O-site Cl dopant in amorphous InGaZnO (In/Ga/Zn = 2/1/1), Fermi level at the conduction band minimum, against ½Cl2 and ½O2 by DD-PBE0 (remark: a learned potential made the glass; not checked against measurements; some of its traps are shallow in r2SCAN, and may ionise in a larger cell) -> standard deviation of the formation energy over sites, charge state -1 0.61 eV
monoclinic HfO<sub>2</sub>, Hf-site Ti paired with a vacant O site (Ti<sub>Hf</sub>–Va<sub>O</sub>), charge -2, spin 1, on the O site with 4 Hf at a mean 2.20 Å, about C1 symmetry, nucleus: Ti with 6 O at 2.13 to 2.29 Å, part of the defect and with the most spin by HSE06 hybrid DFT (remark: transition-metal guests' couplings missed their lab check; much of the isotropic part may be the PAW potential's error; the orbital term is left out, and may be large) -> ⁴⁷Ti isotropic hyperfine coupling constant 31.6 MHz
gaseous BH2(CF3), name: (trifluoromethyl)borane by CCSD(T)//ωB97X-D3(BJ) (remark: not checked against measurements) -> vertical electron affinity 0.65 eV, EA (adiabatic) 0.94 eV, VDE of the anion 1.20 eV
one Zn atom on free-standing monolayer 1H-MoS2 with two neighbouring empty S columns by r2SCAN+rVV10 (remark: not checked against measurements) -> ΔE‡ for passage through the sheet, relative to the landing site 1.80 eV
reactant complex of the gas-phase reaction Si(CH3)2(N(CH3)2)2 + Si(OH)(NH2)3 → Si(CH3)2(N(CH3)2)(OSi(NH2)3) + HN(CH3)2, singlet; second reactant: a molecular model of a silanol on nitride; surface modeled: silicon nitride by ωB97X-D3(BJ) -> Si-N bond length (bond that breaks during the reaction) 1.76 Å, Si-N MBO (bond broken on reaction) 0.93, H-O bond length (bond that breaks during the reaction) 0.98 Å, H-O MBO (bond broken on reaction) 0.87, separation of the silicon and oxygen atoms between which the reaction forms a bond 3.89 Å, MBO(Si–O) for the bond formed during the reaction 0.00
clean α-Al<sub>2</sub>O<sub>3</sub>(0001) surface, ordered monolayer of the thiol C11H24OS (R-SH → RS* + H*, R = 11-hydroxyundecyl, H* on a surface anion) by optB88-vdW on rev-vdW-DF2 geometries (remark: not checked against measurements; a small difference, which magnifies errors) -> energy change per molecule added on taking the packing density from 2.56 to 3.41 per nm² (negative if energy is released) -3.0 eV, energy change per molecule added on taking the packing density from 3.41 to 5.11 per nm² (negative if energy is released) -2.8 eV
gas-phase H-loss channel [MnH(CO)₂]⁺ → [Mn(CO)₂]⁺ + H by ωB97M-V//ωB97X-D3(BJ) (remark: not checked against measurements) -> dissociation energy at 0 K 2.27 eV
α-cristobalite SiO<sub>2</sub> cut along the (101) plane and hydroxylated to 4.9 Q³ Si–OH groups per nm², etch step (*O)SiF3 + NH3(g) → *OH + SiF3(NH2)(g) (NH3 breaking the last Si-O back bond; once the site has reacted with 2 HF), 1.63 nm² cell by r2SCAN+rVV10 -> position of the slab's highest filled level prior to reaction, with the vacuum level set to zero -8.26 eV, vacuum-aligned LUMO level of the starting slab -1.62 eV, transition-state shift in the cell's outward dipole moment, referenced to the surface before the step 0.46 e Å
perovskite SrTiO<sub>3</sub>:Nb,N (1 Nb_Ti + 1 N_O per 8 f.u.), lowest arrangement found, stress-free, space group P1, pseudocubic axes a ≤ b ≤ c by DFT-LDA (remark: not checked against measurements; omits the quantum motion that keeps real SrTiO3 non-polar; includes local shifts around the defects) -> avg. Ti polar shift ∥ a 0.032 Å, site-averaged Ti polar displacement δ<sub>b</sub> 0.026 Å, c component of the average Ti polar displacement 0.060 Å
bare Mo(110), reaction SiMe3(NEt2) → C7H18NSi* + H* (by C-H scission; SiMe3(NEt2) = (diethylamino)trimethylsilane), 1.12 nm² cell, gas at 10 Pa by transition-state theory on r2SCAN+rVV10 (remark: this method missed its lab check on sticking probabilities) -> Arrhenius activation energy of the reaction from the adsorbed state at 250 °C 0.31 eV, log10 of the frequency factor for reaction of the adsorbed molecule in s⁻¹ at 250 °C 12.7, log10 k<sub>fwd</sub> (k<sub>fwd</sub> in s⁻¹, adsorbed reactant) at 250 °C 9.8, log10 of the rate constant of the reverse reaction in s⁻¹ at 250 °C 3.0, log10 of the reaction probability at 250 °C 0.0
GaAs, N in an interstitial position (N<sub>i</sub>), charge 0, spin 1/2, about C2v symmetry, nucleus: Ga with 1 N at 1.92 Å and 3 As at 2.42 to 2.56 Å, 3.01 Å from the atom with the most spin, mean of 2 alike by HSE06 hybrid DFT (remark: the isotropic part lacks core polarization) -> ⁶⁹Ga principal hyperfine coupling constant (smallest in magnitude) 134 MHz, ⁶⁹Ga principal hyperfine coupling constant (second largest in magnitude) 134 MHz, principal value of A(⁶⁹Ga) with the greatest magnitude 151 MHz
elementary step SiCl(CH<sub>3</sub>)<sub>2</sub>* + * → Si(CH<sub>3</sub>)<sub>2</sub>* + Cl* on Ru(0001) by optB88-vdW//rev-vdW-DF2 (remark: not checked against measurements) -> energy change of the surface reaction, each species adsorbed on its own -0.55 eV
the reaction C2H4* → CH2CH* + H* on N-terminated ε-TaN(10-11) by harmonic transition-state theory on optB88-vdW//rev-vdW-DF2 (remark: the same calculation in rev-vdW-DF2 missed its lab check on barriers) -> log10 k<sub>fwd</sub> (s⁻¹) at 200 °C 5.8, log10 k<sub>fwd</sub> (s⁻¹) at 300 °C 7.0, log10 k<sub>fwd</sub> (s⁻¹) at 400 °C 7.8, common logarithm of the rate constant of the back reaction in s⁻¹ per site, at 300 °C and unit coverages 3.1, log₁₀ of the surface reaction probability per collision from the gas phase at 300 °C 0.0
a-InGaZnO<sub>4</sub> (low density, 4.75 g/cc), Ga atom (bonded to 5 O at 1.90 to 1.99 Å), defect-free, quenched sample 5 by r2SCAN with semicore states (remark: such values missed their lab check; a learned potential made the glass) -> ⁷¹Ga quadrupolar coupling constant C_Q 11.9 MHz
Si(100)-(2×1) with the dangling bond of every dimer atom saturated by one H, surface Si atom (bonded to 3 Si, and to Al of the adsorbate; level with the adsorbate-free surface's top heavy atom) beside the adsorbed product of the step Si-H* + AlCl3 → Si-AlCl2* + HCl, coverage 0.85 per nm² by PBEsol ΔSCF on r2SCAN+rVV10 geometries (remark: its lab check passed, but had no case like this; the product may have lower forms) -> Si 2p3/2 core-electron binding energy (CEBE) from the adsorbate-free substrate's vacuum level on a scale anchored to one measured line 104.04 eV, XPS chemical shift of Si 2p3/2 from the substrate component 0.05 eV
amorphous Si<sub>3</sub>N<sub>4</sub> with 4.3 NH<sub>2</sub> and 4.3 NH per 100 Å² of surface, Mo(CO)6 adsorbed on a full inhibitor layer of acetic acid (bound by AcOH + NH2* → C2H3O2* + NH3; 4.3 per nm²), 1.16 nm² cell, gas at 10 Pa by transition-state theory on r2SCAN+rVV10 (remark: not checked against measurements; one patch of a glass that a learned potential made; the slab has a lower form; with estimated vibrations) -> log10 of the equilibrium site occupancy (fraction of sites) by the intact molecule at 250 °C, neglecting reactions -7.4
2H-WS2 (P63/mmc) with Nb on 4.17% of the W sites (7.7×10²⁰ cm⁻³), bulk layered crystal, periodic array of neutral dopants, at the undoped r2SCAN+rVV10 lattice, no spin-orbit coupling by r2SCAN on r2SCAN+rVV10 geometries (remark: not checked against measurements) -> energy shift of the top of the valence band on doping, with the cores of the host atoms lined up 0.080 eV, Bloch character retained by the valence band edge 97 %, VBM weight on Nb 3.7 %, shift of the conduction band minimum on doping, referenced to the host atomic cores 0.034 eV, unfolded spectral weight of the conduction band minimum 97 %, proportion of the CBM wavefunction residing on Nb 0.9 %
near-interface Si vacancy in a pseudomorphic Si<sub>0.75</sub>Ge<sub>0.25</sub>/Si(001) heterostructure, 7.6 Å into the Si0.75Ge0.25 from interface 1, at a site bonded to 1 Ge + 3 Si, Fermi level at the VBM of Si0.75Ge0.25, against Si by HISS (remark: one site in one model; not checked against measurements) -> ΔE<sub>f</sub>, charge state +2 4.37 eV, ΔE<sub>f</sub>, charge state +1 4.24 eV, ΔE<sub>f</sub>, charge state 0 4.36 eV, ΔE<sub>f</sub>, charge state -1 5.10 eV, ΔE<sub>f</sub>, charge state -2 6.15 eV
the gas-phase reaction CH3NCHC(CH2)OH → CH2CCHNCH2 + H2O by RPBE//PBE0-D3(BJ) (remark: not checked against measurements) -> reaction enthalpy at 298 K 122.0 kJ mol⁻¹
interstitial O in amorphous In-Ga-Zn oxide (In:Ga:Zn = 3:1:2), at a site where it rests at charge 0 as a peroxide ion, with O bonded to Ga at 1.95 Å, Zn at 2.38 Å, and O bonded to Zn at 1.98 Å, In at 2.40 Å, In at 2.50 Å, Fermi level at the conduction band minimum, against ½O2 by r2SCAN meta-GGA (remark: a learned potential made the glass; not checked against measurements, and a related check on crystals missed; one site in one model) -> ΔE<sub>f</sub> (charge 0) 0.38 eV
the reaction SiCl* + H* → HCl* + Si* on Si-terminated hexagonal MoSi2(10-11) by RPBE//rev-vdW-DF2 -> energy barrier measured from the isolated adsorbed reactants 1.68 eV
3C-SiC (F-43m), Al on C's site by DD-RSH-CAM -> d<sub>min</sub>(Al–Si), q = +2 2.27 Å, off-centre displacement of the Al atom at charge +2 0.01 Å, d<sub>min</sub>(Al–Si), q = +1 2.22 Å, off-centre displacement of the Al atom at charge +1 0.04 Å, d<sub>min</sub>(Al–Si), q = 0 2.19 Å, off-centre displacement of the Al atom at charge 0 0.06 Å
gaseous WI5⁺, singlet, cation of: tungsten pentaiodide by r2SCAN-D4//ωB97X-D3(BJ) (remark: a ground state's spin is unsure; the ion may have a lower form) -> electronic energy of the triplet state with respect to the singlet state 0.29 eV
two-dimensional GeSe monolayer with the SnS-type lattice, at +2% biaxial strain, uniform polarization reversal at fixed lattice, at the transition state by r2SCAN+rVV10 (remark: not checked against measurements) -> distance from 5-fold coordinated germanium to the nearest selenium atom 2.47 Å, largest Ge–Se interatomic distance for Ge with 5 neighbours 3.49 Å
gas-phase reaction GaH2(SiH3) → GaH + SiH4 by transition-state theory on PBE0-D3(BJ) (remark: not checked against measurements) -> log10 of the high-pressure-limit rate constant in s⁻¹ at 200 °C -4.0, log10 of the high-pressure-limit rate constant in s⁻¹ at 300 °C -1.1, log10 of the high-pressure-limit rate constant in s⁻¹ at 400 °C 0.9
the gas-phase reaction Al(N(CH3)2)2Br → Al(N(CH3)2)2 + Br by CCSD(T)//PBE0-D3(BJ) (remark: not checked against measurements) -> reaction enthalpy at 298 K 440.7 kJ mol⁻¹
Cu(hfac)(vtms) adsorbed on Al-terminated θ-CuAl2(001) precovered with 21.9 Cu per nm², 1.83 nm² cell, hfac: hexafluoroacetylacetonate, vtms: vinyltrimethylsilane, SiC5H12 by rev-vdW-DF2 (remark: this method missed its lab check on clean surfaces; the surface itself rearranges; the layer rearranges into a lower form than its reference; it may split as it lands; the layer is metastable) -> E<sub>ads</sub> (negative if bound) -2.10 eV
gaseous B2Cl4, name: diboron tetrachloride by ωB97M-V//ωB97X-D3(BJ) -> vertical ionisation energy (VIE) 10.68 eV, adiabatic ionization energy 9.92 eV, EA (adiabatic) 1.82 eV
amorphous Al<sub>2</sub>O<sub>3</sub> film on amorphous SiO<sub>2</sub>, O atom (bonded to 1 Si at 1.61 Å and 1 Al at 1.72 Å with an angle of 122°; 4.0 Å from the defect's centre; 0.8 Å into the amorphous SiO2 from the interface) at interstitial H (charge -1; 0.3 Å into the amorphous SiO2 from the interface) in a stack by PBEsol ΔSCF on HSE06 geometries (remark: atoms' shifts narrowly missed their lab check; one small model of the interface; includes a wider rearrangement of the stack; atoms move off their sites; includes this model's interface dipole; not converged with the cell's size) -> O 1s XPS peak shift toward higher binding energy from the average position inside the amorphous Al<sub>2</sub>O<sub>3</sub> before the defect is introduced -1.08 eV, O 1s initial-state shift with respect to the average binding energy in the interior of the amorphous Al<sub>2</sub>O<sub>3</sub> without the defect -1.38 eV
CuAu-I ordered InGaAs2 (P-4m2), Si on In's site next to a vacancy of Ga, an ordered alloy, in its lowest form at each charge by HSE06 hybrid DFT (remark: not checked against measurements) -> V<sub>rel</sub> (q = 0) -22.0 Å^3, slope of the defect formation energy versus biaxial strain in the (001) plane (tensile positive) for charge state 0 40 meV/%, minimum strain derivative of the defect formation energy over orientations, uniaxial tension along [100] of the tetragonal cell, charge state 0 7 meV/%, max ∂E<sub>form</sub>/∂ε for uniaxial stress along tetragonal [100], tension positive, maximum taken over orientations, charge state q = 0 32 meV/%
AbA BcB-stacked WSe<sub>2</sub> bilayer at 0° twist, sites lettered from the bottom, anions in capitals by rev-vdW-DF2 (remark: not checked against measurements) -> VBM energy with the top-side vacuum level set to zero -5.258 eV, CB edge position vs. top vacuum level -3.909 eV
near-interface oxygen vacancy in a-HfO<sub>2</sub>/a-InGaZnO<sub>4</sub>, 2.0 Å into the amorphous InGaZnO4 from interface 2, at a site bonded to 2 Ga + 1 In + 1 Zn by HSE06 hybrid DFT (remark: one site in one model) -> net spin magnetic moment in charge state 0 0.00 μB, shortest Ga-Ga distance across the vacancy in charge state 0 2.49 Å